Computed values

Task: estimate the r²SCAN+rVV10 result for LaNpBr6 (P-6).
Answer: electron density-of-states effective mass 34 m₀, effective density of states in the conduction band at 300 K 4.9e+21 cm^-3, spacing of the two lowest conduction bands in the spin channel of the CBM 0.00 eV, hole density-of-states effective mass 24 m₀, 300 K effective density of valence-band states N_V 3e+21 cm^-3 and VB1–VB2 splitting in the spin channel of the VBM 0.00 eV

Q: What does r2SCAN give for Ba₂CeF₈ (C2/m)?
A: The electron density-of-states effective mass is 26 m₀, the effective density of states in the conduction band at 300 K is 3.3e+21 cm^-3, the energy separation to the next conduction band is 0.07 eV, the hole effective mass m_p* is 22 m₀, the hole density-of-states effective mass is 35 m₀ and the 300 K effective density of valence-band states N_V is 5.2e+21 cm^-3.

Q: What does r2SCAN give for K₂BiHgO₄ (C2)?
A: The electron density-of-states effective mass is 1.2 m₀, the effective density of states in the conduction band at 300 K is 3.1e+19 cm^-3, the spacing of the two lowest conduction bands in the spin channel of the CBM is 2.06 eV, the hole effective mass m_p* is 3.8 m₀, the hole density-of-states effective mass is 5.6 m₀ and the 300 K effective density of valence-band states N_V is 3.3e+20 cm^-3.

Task: estimate the r²SCAN+rVV10 result for C₁₅H₂₁NO₃ (P2₁).
Answer: electron density-of-states effective mass 3.6 m₀, effective density of states in the conduction band at 300 K 1.7e+20 cm^-3, energy separation to the next conduction band 0.16 eV, hole density-of-states effective mass 23 m₀, 300 K effective density of valence-band states N_V 2.7e+21 cm^-3 and ΔE(VB1–VB2) 0.00 eV